First-principles data

compound & symmetry & method & remark & Ce spin magnetic moment m$_s$ [μB] \\
\hline
CeP$_2$S$_7$Tl$_2$ & P2$_1$/c & PBE+D3 & D3 may have made this false & 0.95 \\
MgCu2-type CePt$_2$ & - & MS2 & - & 0.97 \\